Computed values

Al(N(CH₃)₃)* → Al* + N(CH₃)₃* on the Cu(111) surface by optB88-vdW//rev-vdW-DF2 (remark: this method puts whole depositions too far uphill) -> reaction energy relative to isolated adsorbed species, without coadsorbate interactions 0.35 eV
atomic O adsorbed on TiN(111), with a full layer of O in the places of the next N, and H on one O in three, coverage 1.08 per nm² by r2SCAN+rVV10 (remark: an idealized termination; a bond of the surface opens) -> min. d(O–Ti), adsorbate O to surface Ti 1.82 angstrom
cubic Si (No. 227), B on Si's site at the intrinsic stacking fault on (111), charge state 0, carrier included as in heavily doped material, relative to the bulk site by PBEsol on rescaled r2SCAN geometries (VASP) (remark: not checked against measurements; may be wrong, to judge by measurements) -> site energy at 0.4 Å from the fault center (hexagonal stacking) -0.007 eV, site energy at 2.8 Å from the fault center (hexagonal stacking) -0.004 eV, site energy ΔE in a cubic (ABC) stacking environment, 3.6 Å from the central plane of the planar defect -0.033 eV
(101)-oriented SiO₂ in the alpha-cristobalite phase with 4.9 surface F atoms per nm², etch step (*O)2SiF2 + COF2(g) → (*O)SiF3 + *OCOF (COF2 breaking the Si-O back bond; once the site has reacted with 1 HF), 1.63 nm² surface cell by HSE06-D3(BJ)//r2SCAN+rVV10 with a ωB97M-V cluster correction (remark: r2SCAN+rVV10 missed its lab check on barriers) -> energy barrier from the adsorbed reactants to the transition state 2.05 eV, transition state energy ETS referenced to the free reactants 1.83 eV, reverse barrier height 1.90 eV, overall energy barrier (largest rise from any state to a later one) 2.05 eV
Te diffusion in bulk fcc Ag by DFT-PBEsol (remark: the same calculation in r2SCAN missed its lab check) -> migration energy of the Te–vacancy pair on Ag sites 0.77 eV
monoclinic HfZrO₄ (No. 7), Nᵢ, polar orthorhombic phase, alternating Hf/Zr (001) layers, charge state +1 by DFT-r2SCAN -> atoms-in-molecules (AIM) charge of one oxygen atom 1.4 Å from the defect's center -0.88 e, atoms-in-molecules (AIM) charge of one oxygen atom 1.5 Å from the defect's center -0.95 e, atoms-in-molecules (AIM) charge of one zirconium atom 2.1 Å from the defect's center 2.57 e, atoms-in-molecules (AIM) charge of one hafnium atom 2.2 Å from the defect's center 2.62 e, atoms-in-molecules (AIM) charge of one oxygen atom 2.4 Å from the defect's center -1.30 e, atoms-in-molecules (AIM) charge of one oxygen atom 2.6 Å from the defect's center -1.33 e
the gas-phase dissociative ionization e⁻ + Ge(vinyl)4 → Ge(vinyl)3⁺ + C2H3 + 2 e⁻ by PBE0-D3(BJ)//ωB97X-D3(BJ) (remark: not checked against measurements) -> thermochemical threshold at 0 K 9.62 eV
HF-induced splitting of GeF₃-SnH₃ (GeSn model cluster) at its Ge–Sn bond under aqueous conditions, 3 added explicit waters, c(etchant) = 1 mol/L, along the associative path by LC-ωPBE-D3(BJ)/SMD//B3LYP-D4 (remark: this method missed its lab check) -> ΔG(separated reactants → reactant complex) at 25 °C 33.7 kJ/mol, ΔG of the first intermediate (adduct) vs. separated reactants at 25 °C 36.1 kJ/mol, free energy of the Ge–F bond-forming/H-transfer transition state TS2 at 25 °C relative to the reactants at infinite separation 77.2 kJ/mol, ΔG(IM2) relative to isolated reactants (adduct, T = 25 °C) 57.5 kJ/mol, free energy of the third transition state (Ge-Sn bond breaking) with respect to the isolated reactants at 25 °C 201.2 kJ/mol, G_rel of intermediate 3 (bond cleaved, new substituent on the central atom, 25 °C, zero at isolated reactants) 190.2 kJ/mol
initially bare m-ZrO₂(1̄11) at an oxygen replacement density of 1.5 nm⁻², with 2 Cl taking the place of each O, 1.33 nm² surface cell by rev-vdW-DF2//r2SCAN+rVV10 -> change in the vacuum level from the unmodified surface, with potentials aligned deep in the slab 0.62 eV
gas-phase ligand exchange Ir(acac)(CO)2 + AlH3 → IrH(CO)2 + AlH2(acac), acac: acetylacetonate by PBE0-D3(BJ)//ωB97X-D3(BJ) (remark: not checked against measurements; part of the path wasn't followed, so the barrier may be higher) -> enthalpy of the singlet transition state for step 1 of 2 relative to the separated reactants at 298 K -59.5 kJ/mol
polar Pca2₁ phase of ZrO₂ with 6.25 cat.% Y and 6.25 cat.% Ta, biaxially strained (-2%) (001) film, single Zr₂₈Y₂Ta₂O₆₄ SQS, coherent polarization reversal through the tetragonal structure by DFT-r2SCAN (remark: not checked against measurements) -> activation barrier for ferroelectric switching 41.4 meV per formula unit, ΔE between final and initial polarization states, E_final − E_initial, with dopants kept on their original sites -3.8 meV per formula unit, Ps along c (ΔP/2) 57.9 μC cm⁻²
wurtzite ZnO (P63mc), Li on Zn's site next to a vacancy of Zn, in its lowest form at each charge by DFT-r2SCAN (remark: not checked against measurements) -> lowest of the three principal elastic dipole components, charge -1, Fermi level pinned to the VBM (positive = lattice dilation) -4.7 eV, elastic dipole tensor, middle principal component, q = -1, EF at VBM, positive if the defect expands the lattice -3.6 eV, elastic dipole tensor, max. principal value (q = -1, EF at VBM, > 0 for expansion) -3.2 eV
monoclinic HfO2 (P21/c), F on O's site next to a vacancy of O, charge +1, on the O site with 4 Hf at 2.14 to 2.25 Å and the O site with 3 Hf at 2.04 to 2.14 Å by DFT-r2SCAN -> atoms-in-molecules (AIM) charge of one hafnium atom 1.6 Å from the defect's center 2.30 e, Bader charge on a single O atom at 2.4 Å from the defect centre, the lower of 2 distinct values there -1.37 e, average Bader charge of 2 O atoms 2.4 Å from the defect center (higher-valued of 2 types at that distance) -1.30 e, atoms-in-molecules (AIM) charge of one hafnium atom 2.7 Å from the defect's center 2.50 e, atoms-in-molecules (AIM) charge of one hafnium atom 2.8 Å from the defect's center 2.67 e, atoms-in-molecules (AIM) charge of one hafnium atom 3.0 Å from the defect's center 2.10 e
the product complex of the gas-phase ligand exchange In(CH3)3 + AlI3 → In(CH3)2I + Al(CH3)I2, singlet by ωB97X-D3(BJ) -> In-C internuclear distance for the bond broken in going from reactants to products 4.31 angstrom, Mayer bond order of the reaction's scissile In–C bond 0.00, Al-I internuclear distance for the bond broken in going from reactants to products 2.61 angstrom, Mayer bond order of the reaction's scissile Al–I bond 0.73, In–I distance (bond formed in the reaction) 2.85 angstrom, MBO of the In–I bond that forms in the reaction 0.52
CCCHCHCHCC* → CCCHCCHCC* + H* on Ru(101̄5) by rev-vdW-DF2 (remark: this method missed its lab check) -> reaction barrier measured from the adsorbed reactant 1.20 eV
crystalline InGaZnO₄ (R3m) at a substitutional Ce doping level of 1.4×10²¹/cm³ (Ga-site fraction 11.1%), ordered uncharged dopants in a crystal with separate gallium and zinc layers, r2SCAN-optimized lattice of the undoped material, spin-orbit effects ignored by LAK on r2SCAN geometries (remark: the same calculation in HSE06 missed its lab check; dopant states pin the Fermi level, so the carrier count is an estimate) -> increase in the optical gap ΔEg,opt (undoped host, rigid bands, equal electron density) 0.552 eV, optical mass for the same number of electrons added to the frozen bands of the undoped host 0.325 m_e, ħω_p (unscreened, undoped host in the RBA, equal electron density) 1.08 eV
one H2 molecule on free-standing monolayer 1H-WSe2 with two Se vacancies, one in each face and as close as they can be, at the maximum of the minimum-energy path through the sheet by r2SCAN+rVV10 (remark: the gas bonds to the opening on its way, and may stay there; the molecule splits and forms again on the way; the molecule can also react with the sheet) -> average in-plane displacement of the opening's nearest atoms away from the guest -0.01 angstrom, maximal single-atom displacement in the host sheet 0.20 angstrom, deformation energy E_def of the sheet 0.30 eV, total spin moment Ms 0.00 Bohr magnetons
Al,Ce-codoped t-Hf₀.₅Zr₀.₅O₂ (P42/nmc) with 12.5% Al and 6.25% Ce on the cation sublattice and 3.12% of O sites vacant for charge compensation, zero external stress, random alloy modelled by one Hf₁₃Zr₁₃Al₄Ce₂O₆₂ SQS by DFT (LDA) (remark: not checked against measurements; the tetragonal cell is distorted, and is tetragonal only on average) -> shortest lattice parameter of the pseudocubic cell 5.021 angstrom, pseudocubic lattice parameter bpc, with apc ≤ bpc ≤ cpc 5.028 angstrom, length of the longest pseudocubic cell edge 5.129 angstrom
gas-phase reaction In(OEt) → In + OEt by a collision-limit estimate on ωB97M(2)//PBE0-D3(BJ) (remark: not checked against measurements; spin-orbit coupling is treated only roughly) -> log10 of the upper limit to the high-pressure-limit rate constant (s⁻¹) at 200 °C -20.8, log10 of the upper limit to the high-pressure-limit rate constant (s⁻¹) at 300 °C -14.2, log10 of the upper limit to the high-pressure-limit rate constant (s⁻¹) at 400 °C -9.6
SiH₂I₂ on an a-InGaZnO₄ surface with an OH density of 6.9 nm⁻², associative (non-dissociative) adsorption at 0.86 nm⁻² by r2SCAN+rVV10 (remark: one small patch, and a learned potential made the glass; the surface is metastable, as it has a lower form; at best metastable, as a reacted form is lower in r2SCAN+rVV10) -> min. d(Si–O), adsorbate Si to surface O 1.90 angstrom, d_min(H···I) for O-H···I hydrogen bonds donated by the surface 2.81 angstrom, largest change in I-Si bond length on adsorption 0.254 angstrom, largest change in Si-H bond length on adsorption -0.005 angstrom
an isolated pair of neutral Be and Ta atoms, lowest electronic state found, relative to the separate atoms by scalar-relativistic r2SCAN (remark: not checked against measurements; lacks spin-orbit coupling, which matters here) -> potential energy of interaction with the atoms 1.3 Å apart 9.559 eV, potential energy of interaction with the atoms 1.4 Å apart 6.369 eV, potential energy of interaction with the atoms 1.5 Å apart 4.114 eV, potential energy of interaction with the atoms 1.6 Å apart 2.597 eV, potential energy of interaction with the atoms 1.8 Å apart 0.497 eV, potential energy of interaction with the atoms 2 Å apart -0.927 eV
threefold-coordinated Ga with a dangling bond, bonded to two As and one O, near the interface of Al₂O₃ on the Ga-terminated GaAs(001) surface, interface 1 (cation-terminated upper (001) face of GaAs under Al₂O₃), 0.7 Å into GaAs by DFT-r2SCAN (remark: one site in one model; the same calculation in HSE06 failed its lab check on Si and SiC) -> Fermi level position above the GaAs VBM where the stable charge state changes between +1 and -1 0.85 eV
scandium-doped wurtzite GaN (37.5% of cation sites), zero external stress, random alloy modelled by one Ga₃₀Sc₁₈N₄₈ SQS by r2SCAN+rVV10 -> volume per cation site 24.70 Å^3, c/a ratio 1.566, u_avg (wurtzite internal parameter) 0.3877
gaseous tin tetrafluoride (SnF4), Sn atom (bonded to 4 F), isolated molecule by RPBE ΔSCF on r2SCAN+rVV10 geometries -> core-level Sn 3d5/2 binding-energy shift (relative to Sn bonded to 4 C in gaseous SnMe4) 4.64 eV